Calculated properties

Q: What does HSE12s give for a (10-10) thin film of Au1 Ir2 Mg3 Y3 (about 13 Å thick (on the ordered crystal's own axes), with Sc for the outermost Y)?
A: The density of states within about 0.2 eV of the Fermi level is 0.544 states/eV per atom.

Task: estimate the DFT-LDA result for a (10-11) thin film of Mg1 Zr2 (about 14 Å thick, with Cd for the outermost Mg).
Answer: density of states within about 0.2 eV of the Fermi level 0.940 states/eV per atom

Q: What does r²SCAN give for a (100) slab of Cu2 Rh1 Ti1 (I4/mmm, No. 139) (3.6 Å film)?
A: The work function is 4.19 eV.

Task: estimate the r²SCAN result for a (100) slab of zircon-type PrCrO4 (7.2 Å film).
Answer: net magnetic moment 0.50 μB/atom

Task: estimate the HSE result for a Hg_Ag center in Ag1 As2 Ga3 Se2 (P-4m2, No. 115) (1 in 4) (remark: doubtful: it includes the strain energy of another functional's geometry).
Answer: substitution energy 1.15 eV

Q: What does GGA-PBEsol give for a (11-20) slab of Ca4 Mg1 Te5 (R-3m, No. 166) (8.8 Å film)?
A: The surface energy is 0.62 J/m2.

Q: What does PBEsol+DMFT give for Nb5 O8 Sr1 (P4/m, No. 83)?
A: The largest lasting moment of a d shell in the paramagnet is 0.053 μB and the largest instantaneous moment of a d shell is 1.540 μB.

Task: estimate the r²SCAN result for a Ta_Zr center (6-fold site) in C4 Sc2 Zr3 (C2/m, No. 12) (1 in 9).
Answer: lattice constant a 11.01 Å, lattice constant b 3.310 Å, lattice constant c 8.193 Å, mean distance from the doped site to its 6 nearest neighbours 2.291 Å and change in volume per atom -1.851 %

Task: estimate the r²SCAN result for Bi substituting for Zr (site 3 of 3) in Hf3Zr5N8 (R-3m) (1 in 10).
Answer: lattice constant a 6.501 Å, lattice constant c 15.96 Å, mean distance from the doped site to its 6 nearest neighbours 2.428 Å and change in volume per atom 2.306 %

Q: What does SevenNet-l3i5 (machine-learned potential) give for Ag2 Ba1 Ca1 F2 Se1 Te1 (Imm2, No. 44)?
A: The formation energy is -1.98 eV/atom.

Task: estimate the r²SCAN result for a (010) slab of As1 P1 V1 W1 (Pmn21, No. 31) (11.4 Å film).
Answer: density of states within about 0.2 eV of the Fermi level 0.520 states/eV per atom

Task: estimate the BEEF-vdW result for a (11-20) thin film of Al1 Sr1 (about 9 Å thick, with Sn for the outermost Al).
Answer: density of states within about 0.2 eV of the Fermi level 0.554 states/eV per atom

Q: What does DFT-LDA give for a (100) slab of Cl4 Cs1 Cu2 Tl1 (I222, No. 23) (14.7 Å film)?
A: The ionization energy is 5.71 eV.

Q: What does PET-OMat-S (machine-learned potential) give for a v_Y⁰ center (site 1 of 3) in Ga1 Pd4 Y5 (P4/mmm, No. 123) (40-atom cell, from the pure elements)?
A: The formation energy is 2.27 eV.

Task: estimate the GGA-PBEsol result for Fe substituting for Mn in CrMnPd6 (P4/mmm) (1 in 4).
Answer: density of states within about 0.4 eV of the Fermi level 1.128 states/eV per atom, spin polarisation near the Fermi level 35.81 %, net spin moment of the cell 26.77 μB and largest spin moment on one atom 3.908 μB

Task: estimate the BEEF-vdW result for a (110) slab of Cr1 Zn1 Zr2 (P4/mmm, No. 123) (11.5 Å film).
Answer: work function 4.28 eV

Q: What does GLLB-SC give for a two-dimensional crystal of epsilon-InSe (2 layers)?
A: The mean electron effective mass is 0.18 m_e.

In experiments on Ba1 F4 Mn1 (Cmc21), the ordered moment is 4.8 μB (for Mn, neutron diffraction).
Task: estimate the PBEsol+U result for Ba1 F4 Mn1 (Cmc21, No. 36) (remark: not the ground state).
Answer: largest spin moment on one atom 4.688 μB

Q: What does r²SCAN give for an Au_Ir center (next to 9 Ir and 3 Ni) in Co5 Ir3 Ni2 (P3m1, No. 156) (16.7% Au)?
A: The density of states within about 0.4 eV of the Fermi level is 0.931 states/eV per atom, the spin polarisation near the Fermi level is -44.48 %, the net spin moment of the cell is 23.04 μB and the largest spin moment on one atom is 2.084 μB.

Q: What does r²SCAN give for Te substituting for Se in Hf4AlC2Se (P-6m2) (1 in 4)?
A: The lattice constant a is 3.361 Å, the lattice constant c is 13.45 Å, the mean distance from the doped site to its 6 nearest neighbours is 2.818 Å and the change in volume per atom is 1.425 %.

Q: What does vdW-DF2 give for Zn substituting for Ir in Nb3Ir (Pm-3n) (1 in 8) (remark: doubtful: it includes the strain energy of another functional's geometry)?
A: The substitution energy is 1.45 eV.

Task: estimate the r²SCAN result for Fe substituting for Hf (6-fold site) in Hf3Si2 (P4/mbm) (1 in 18).
Answer: density of states within about 0.4 eV of the Fermi level 0.569 states/eV per atom, spin polarisation near the Fermi level -0.20 %, net spin moment of the cell 2.007 μB and largest spin moment on one atom 2.916 μB

Task: estimate the GGA-PBEsol result for In6Al2Sb5PAs2 (Imm2).
Answer: energy of mixing from In3AlP3As and In3AlSb3As in the Amm2 structure 18.58 meV/atom

Q: What does HSE give for a (11-20) slab of H1 K1 S1 (R3m, No. 160) (4.9 Å film)?
A: The calculated band gap is 4.14 eV.